First-principles data

According to MACE-MPA-0+D3(BJ) (machine-learned potential), ordered SnS$_{0.5}$Se$_{1.5}$ in #164 has an average volume per atom of 25 Å3/atom.